formula  system  functional  remark  result
amorphous InGaZnO4  O atom (bonded to 2 In and 2 Zn; 3.53 Å from the defect) at an O vacancy (charge 0; the missing O was bonded to 2 In, 1 Ga and 1 Zn; nearest metals In at 2.0 Å, In at 2.1 Å, Ga at 2.4 Å, Zn at 2.4 Å and In at 3.2 Å)  HSE06 on r2SCAN geometries  such values missed their lab check; a learned potential made the glass  ¹⁷O NMR quadrupolar coupling parameter C_Q -2.72 MHz
amorphous InGaO_x (In/Ga = 3/1)  O atom (bonded to 2 In and 1 Ga; 2.89 Å from the defect) at an O vacancy (charge 0; the missing O was bonded to 1 In and 2 Ga; nearest metals Ga at 1.5 Å, In at 1.9 Å, Ga at 2.4 Å, Ga at 2.7 Å and Ga at 3.5 Å)  LAK on r2SCAN geometries  such values missed their lab check; a learned potential made the glass  ¹⁷O NMR quadrupolar coupling parameter C_Q 3.47 MHz
a-InGaZnO (In:Ga:Zn = 4:1:1)  O atom (bonded to 3 In; 2.63 Å from the defect) at an O vacancy (charge 0; the missing O was bonded to 3 In and 1 Ga; nearest metals Ga at 1.5 Å, In at 1.8 Å, In at 2.3 Å, In at 2.8 Å and In at 3.8 Å)  HSE06 on r2SCAN geometries  such values missed their lab check; a learned potential made the glass; the sign means little, as η is near 1  ¹⁷O NMR quadrupolar coupling parameter C_Q 5.40 MHz
amorphous In-Ga-Zn oxide (In:Ga:Zn = 4:2:3)  O atom (bonded to 1 In, 1 Ga and 1 Zn at 1.95 to 2.10 Å), defect-free, quenched sample 2  HSE06 on r2SCAN geometries  such values missed their lab check; a learned potential made the glass  ¹⁷O NMR quadrupolar coupling parameter C_Q 5.39 MHz
amorphous InZnO_x (In/Zn = 5/1)  O atom (bonded to 4 In; 2.66 Å from the defect) at interstitial H (charge -1; as a hydroxyl; nearest metals In at 2.5 Å, In at 2.6 Å, In at 2.6 Å, In at 2.7 Å and In at 3.0 Å)  LAK on r2SCAN geometries  such values missed their lab check; a learned potential made the glass; it may ionize in a larger cell; metals trap two of the electrons, and in HSE06 such forms are almost never as stable as charge +1; includes a lasting rearrangement of the glass  ¹⁷O NMR quadrupolar coupling parameter C_Q -2.39 MHz
amorphous GaZnO_x (Ga/Zn = 2/1)  O atom (bonded to 3 Ga at 1.83 to 1.98 Å) (the lower in coupling of 2 such), defect-free, quenched sample 2  LAK on r2SCAN geometries  such values missed their lab check; a learned potential made the glass  ¹⁷O NMR quadrupolar coupling parameter C_Q 3.96 MHz
a-InGaZnO (In:Ga:Zn = 5:1:3)  O atom (bonded to 4 In; 3.98 Å from the defect) at an O vacancy holding two H (charge +2; as one H on metal and a hydroxyl; the missing O was bonded to 3 In and 1 Zn; nearest metals In at 2.0 Å, In at 2.5 Å, In at 2.6 Å, Zn at 2.6 Å and In at 3.6 Å)  r²SCAN  such values missed their lab check; a learned potential made the glass  ¹⁷O NMR quadrupolar coupling parameter C_Q -2.19 MHz; EFG asymmetry parameter η 0.19
amorphous InZnO_x (In/Zn = 1/3)  O atom (bonded to 4 Zn; to 1 In and 3 Zn without the defect; 2.98 Å from the defect) at an O vacancy holding one H (charge +1; as H on metal; the missing O was bonded to 1 In and 3 Zn; nearest metals In at 1.9 Å, Zn at 2.0 Å, Zn at 2.0 Å, Zn at 2.3 Å and Zn at 3.4 Å)  LAK on r2SCAN geometries  such values missed their lab check; a learned potential made the glass; includes a lasting rearrangement of the glass  ¹⁷O NMR quadrupolar coupling parameter C_Q -2.79 MHz
a-InGaZnO (In:Ga:Zn = 3:1:2)  O atom (bonded to 3 In and 1 Zn at 2.07 to 2.30 Å), defect-free, quenched sample 3  HSE06 on r2SCAN geometries  such values missed their lab check; a learned potential made the glass; the sign means little, as η is near 1  ¹⁷O NMR quadrupolar coupling parameter C_Q -2.47 MHz
amorphous In-Ga-Zn oxide (In:Ga:Zn = 3:2:1)  O atom (neighbours Ga at 1.82 Å (which has 4 O), In at 2.11 Å (6 O), In at 2.21 Å (4 O); 2.77 Å from the defect) at interstitial H (charge -1; as H on metal; nearest metals In at 1.7 Å, Zn at 2.8 Å, In at 3.1 Å, Ga at 3.2 Å and Ga at 3.2 Å)  HSE06 on r2SCAN geometries  such values missed their lab check; a learned potential made the glass; usually not the lowest form at this charge; the sign means little, as η is near 1  ¹⁷O NMR quadrupolar coupling parameter C_Q -3.95 MHz; EFG asymmetry parameter η 0.96
a-InGaZnO (In:Ga:Zn = 3:1:1)  O atom (bonded to 4 In; 3.77 Å from the defect) at an O vacancy (charge 0; the missing O was bonded to 3 In; nearest metals In at 1.7 Å, In at 2.0 Å, In at 2.6 Å, Zn at 3.3 Å and In at 3.6 Å)  LAK on r2SCAN geometries  such values missed their lab check; a learned potential made the glass  ¹⁷O NMR quadrupolar coupling parameter C_Q -2.99 MHz
a-InGaZnO (In:Ga:Zn = 1:3:2)  O atom (bonded to 1 Ga and 2 Zn; 2.65 Å from the defect) at an O vacancy holding one H (charge -1; as H on metal; the missing O was bonded to 1 In and 3 Ga; nearest metals Ga at 1.8 Å, Ga at 2.2 Å, In at 2.2 Å, Ga at 2.4 Å and Ga at 3.0 Å)  HSE06 on r2SCAN geometries  such values missed their lab check; a learned potential made the glass; metals trap two of the electrons, and in HSE06 such forms are almost never as stable as charge +1; includes a lasting rearrangement of the glass  ¹⁷O NMR quadrupolar coupling parameter C_Q -3.22 MHz